Simulation summary

ordered Mg0.75Cd0.25Te (P-43m, No. 215), Au_Mg, ordered alloy, μ(Au) = 0 eV, μ(Mg) = 0 eV, with μ = 0 for each pure element
functional: r2SCAN+rVV10 with HSE06 band edges
remark: not checked against measurements
formation energy in the +2 charge state with the Fermi level at the valence band maximum: 2.85 eV
formation energy in the +1 charge state with the Fermi level at the valence band maximum: 2.74 eV
formation energy in the -1 charge state with the Fermi level at the valence band maximum: 4.13 eV
energy of defect formation with the Fermi level at the gap centre: 2.76 eV

V_Ga near the interface of Si3N4 on the polar faces of Al0.25Ga0.75N, IF 1, metal-face (0001) Al0.25Ga0.75N against Si3N4, depth 0.7 Å in Al0.25Ga0.75N, NN: 4 N
functional: TASK
remark: one site in one model; one charge is only metastable; includes a wider rearrangement of the stack; not converged with the cell's size; the same calculation in HSE06 missed its lab check
defect transition level (+4/+3) above EV of Al0.25Ga0.75N: -0.40 eV

single Zn adatom at a close-packed step of Ta(110)
functional: RPBE
remark: the same calculation in r2SCAN+rVV10 missed its lab check on barriers
activation energy for adatom hopping on the upper terrace: 0.145 eV
hop barrier for an adatom attached at the step's foot, moving along the step: 0.198 eV
step-down diffusion barrier via the hopping mechanism, relative to the upper-edge site: 0.271 eV
Schwoebel barrier for hopping over the step edge (descent saddle less terrace saddle): 0.196 eV
push-out barrier for step descent, from the upper edge: 0.902 eV
Ehrlich–Schwöbel barrier via atomic exchange (saddle-point energy at the step minus that on the terrace): 0.828 eV

amorphous InGaZnO4 bearing 6.9 OH groups per square nanometer, N atom (in C12H33N4Zr; bonded to H, 2 C and Zr) of reacted Zr(NEtMe)4 (turned into C12H33N4Zr (with H from the slab, on Ga and O)), surface concentration Γ = 0.43 nm⁻²
functional: PBEsol ΔSCF on r2SCAN+rVV10 geometries
remark: not checked against measurements; one small patch, and a learned potential made the glass; the surface is metastable, as it has a lower form; other products may be lower
ΔBE(N 1s) vs. N bonded to 2 C and Zr in Zr(NEtMe)4(g): 1.53 eV

adsorbate-free Ru(0001), intact adsorbed Hf(OtBu)4, surface concentration Γ = 0.63 nm⁻²
functional: r2SCAN on r2SCAN+rVV10 geometries
work function after adsorption: 3.46 eV

Si(100)-(2×1) with the dangling bond of every dimer atom saturated by one Cl, Ta atom (in F5Ta; bonded to 5 F, and to Cl of the surface) of reacted TaF5 (turned into ClF5Ta (with Cl from the slab, on Si)), surface concentration Γ = 0.85 nm⁻²
functional: r2SCAN ΔSCF on r2SCAN+rVV10 geometries
remark: its lab check passed, but had no case like this; its calibration, in a metal, may not carry over; other products may be lower; less sure, as electrons probably drifted into a level that the hole pulls down; less sure for a transition metal in a compound
EB(Ta 4f7/2) (adsorbate-free surface E_vac = 0, calibrated to one experimental line): 33.54 eV

3C-SiC (F-43m), W on Si's site, net spin 0 μB at charge +2 and 1 μB at charge +1
functional: DD-r2SCAN + one-dimensional multiphonon theory with HSE06 coupling
remark: other routes probably dominate; such values missed their lab check badly, and real capture can be far faster
σp (direct multiphonon, 300 K, q = +1): 1e-24 cm²

amorphous In-Ga-Zn-O (In:Ga:Zn = 4:1:1), In atom (with a share of the trapped electrons; neighbours O at 2.07, 2.10 and 2.19 Å; nearest metal In at 2.66 Å; 1.47 Å from the defect) at an O vacancy (charge 0; the missing O was bonded to 3 In; nearest metals In at 1.5 Å, In at 2.3 Å, In at 2.8 Å, In at 3.8 Å and In at 3.9 Å)
functional: r2SCAN
remark: such values missed their lab check, which had only other elements; a learned potential made the glass; includes a lasting rearrangement of the glass
C_Q(¹¹⁵In): -451 MHz
quadrupole asymmetry parameter η: 0.30

fluorinated (110)-oriented rutile SnO2 with a surface fluorine concentration of 9.3 atoms nm⁻², reaction Sn* + 4 F* + 3 Zn(C2H5)2(g) → Sn vacancy + SnF(C2H5)3(g) + 3 ZnF(C2H5)(g) at a top Sn atom (originally bonded to 5 O and 1 F), lateral cell area of 1.29 nm²
functional: rev-vdW-DF2//r2SCAN+rVV10
remark: r2SCAN+rVV10 missed its lab check on which materials etch; sensitive to the slab's thickness
overall reaction energy per atom removed: 2.86 eV

rutile GeO2, clean (110) surface, ordered monolayer of the thiol C18H38S (R-SH → RS* + H*, R = octadecyl, H* on a surface anion), 3.74 molecules/nm², 2 per cell
functional: rev-vdW-DF2
remark: this kind of calculation missed its lab check; sensitive to the slab's thickness; such tilts were far too large
avg. tail tilt vs. surface normal: 50.5 deg

cubic Y2O3, Si_Y, 6-fold O-coordinated Y site, mean distance 2.28 Å, total magnetic moment 0 μB for q = -1 and 1 μB for q = -2, metastable configuration for q = -1
functional: DD-r2SCAN
remark: it has rearranged away from the named sites; such values missed their lab check
vertical emission energy for radiative electron capture at charge state -1: 0.21 eV
vertical optical ionization energy, electron to the conduction band, initial charge state -2: 2.41 eV

C replacing O in the TiN(001)/m-HfO2(010)/TiN(001) stack with 3.7 additional O per square nanometre, in monoclinic HfO2, 9.9 Å from the outermost electrode layer at interface 1, site with 3 Hf nearest neighbours, areal density 9.4×10¹³ cm⁻²
functional: LAK
remark: one site in one model
q at EF of the electrode: -1 e
number of electrons transferred from the defect to the electrode (Bader): -0.45
net atomic charge of C from Bader analysis: -1.54 e

interstitial Si near the interface of SiO2 on Si3N4, 6.6 Å into the amorphous Si3N4 from interface 2, bonded to 4 N at charge +4, bonded to 1 H + 2 N + 1 Si at charge -2, Fermi level at the VBM of amorphous Si3N4, against Si
functional: HISS
remark: one site in one model; includes a wider rearrangement of the stack; its rebonding leaves an atom further out short of a bond; the defect moves or rebonds away from this site; not converged with the cell's size; not checked against measurements
E^f (q = +4): -7.26 eV

β-Si3N4(0001) with 6.0 NH2 and 6.0 NH per nm², etch step (*N)2(*NH)Ge(NH2) + HF(g) + H2O(g) → (*N)2(*NH)GeF + H2O(g) + NH3(g) (HF replacing NH2, with H2O as the proton's relay; Ge in place of the reacting Si atom), 1.50 nm² cell
functional: transition-state theory on RPBE//r2SCAN+rVV10
remark: r2SCAN+rVV10 missed its lab check on barriers
common logarithm of the rate coefficient in s⁻¹ for crossing the barrier from the adsorbed state at 25 °C: -5.7
common logarithm of the rate coefficient in s⁻¹ for crossing the barrier from the adsorbed state at 250 °C: 2.2
common logarithm of the rate coefficient in s⁻¹ for crossing the barrier from the adsorbed state at 600 °C: 6.5

NbB2 (P6/mmm, No. 191), Ti_i
functional: r2SCAN
remark: not checked against measurements; the ideal crystal is unstable in this method; it pushes an atom of B off its site
E_sol(Ti) vs. bulk Ti: 9.31 eV

rhombohedral LaAlO3, Cr_Al, net spin moment: 1 μB for charge +2, 2 μB for charge +1
functional: r2SCAN
remark: such barriers missed their lab check, and real ones can be far lower
Eb,p (classical, CC diagram, q = +1 before capture): 0.06 eV
nonradiative hole capture barrier in the Marcus approximation, charge state +1 before capture: 0.06 eV

gas-phase oxidative addition NbCp(CO)3 + CH3OH → NbH(CH3O)Cp(CO)3
functional: transition-state theory with Eckart tunneling on r2SCAN-D4//ωB97X-D3(BJ)
remark: the same calculation in ωB97M-V missed its lab check on rates; may be far slower at low pressure
common logarithm of the high-pressure limiting rate coefficient in cm³ molecule⁻¹ s⁻¹ at 100 °C: -16.8
common logarithm of the high-pressure limiting rate coefficient in cm³ molecule⁻¹ s⁻¹ at 200 °C: -16.4
common logarithm of the high-pressure limiting rate coefficient in cm³ molecule⁻¹ s⁻¹ at 300 °C: -16.1
common logarithm of the high-pressure limiting rate coefficient in cm³ molecule⁻¹ s⁻¹ at 400 °C: -15.8

bare Mo(110) substrate, ordered monolayer of the phosphonic acid C7H9O3P (R-PO(OH)2 → RPO3H* + ½ H2, R = benzyl), 4.09 molecules/nm², 2 per cell
functional: optB88-vdW on rev-vdW-DF2 geometries
remark: this kind of calculation missed its lab check; such changes were mostly too negative; noisy by about 0.05 eV
overlayer-induced change in work function ΔW: -1.77 eV

ordered Hf0.5Zr0.5O2 (Pc, No. 7), N_O–Al_Zr center, polar orthorhombic phase, Hf and Zr in alternate (001) planes, charge -1, spin 1/2, on the O site with 1 Hf and 2 Zr at a mean 2.11 Å, about C1 symmetry, nucleus: O with 2 Zr at 2.02 to 2.20 Å and 1 Hf at 2.12 Å, 2.7 Å from the atom with the most spin
functional: HSE06
¹⁷O isotropic hyperfine coupling constant: -13.5 MHz
anisotropic ¹⁷O hyperfine coupling constant b (A∥ = a + 2b): -7.00 MHz
¹⁷O quadrupole coupling constant: 1.50 MHz
η: 0.63
Voronoi atomic spin population ρ: 0.041 electrons
atomic s spin population ρs (PAW sphere): 0.002 electrons

interstitial Sc in amorphous La2O3, charge state q = +3, electron chemical potential at midgap, average over the cells' most stable sites
functional: DD-PBE0 on r2SCAN geometries
remark: not checked against measurements; a learned potential made the glass; the glass settled further in some cells; this method may prefer other sites
formation energy with μ_Sc set to the energy of an isolated Sc atom: -10.67 eV

Hf0.5Zr0.5O2 (polar orthorhombic, No. 29) doped with Zn and W on 3.12% and 3.12% of the cation sites respectively, stress-free, single Hf15Zr15ZnWO64 special quasirandom structure, lowest-barrier path found without constraints for polarization reversal in 32 formula units
functional: r2SCAN
remark: not checked against measurements
switching barrier Eb: 38.4 meV per formula unit

Ru2Al3 (I4/mmm, No. 139), neutral v_Al, chemical potentials bounded by the elemental phases or spontaneous vacancy formation, competing compounds not considered
functional: RPBE on r2SCAN geometries
remark: not checked against measurements
formation energy under Ru-rich conditions: 1.77 eV
formation energy under Al-rich conditions: 2.89 eV

single In atom adsorbed on Rh(100)
functional: r2SCAN+rVV10
remark: the program warned about an electronic state
shortest distance to an Rh atom at the transition state of the lowest-barrier hop: 2.63 angstrom
Δz from the clean surface's topmost atom, at the saddle point of the hop with the lowest activation energy: 2.25 angstrom
Bader charge at the saddle point of the lowest-barrier hop: 0.47 e
abs(ms) of the adatom from Hirshfeld partitioning, saddle point of the lowest-barrier hop: 0.00 μB

β-Ga2O3, H_i–Zn_Ga center, global-minimum configuration found for each charge state
functional: r2SCAN
remark: not checked against measurements
Ω_rel at q = 0: 4.7 Å^3
slope of the defect formation energy versus biaxial strain in the (001) plane (tensile positive) for charge state 0: -48 meV/%
formation energy change per unit tensile strain under [100] uniaxial stress, defect charge 0: -17 meV/%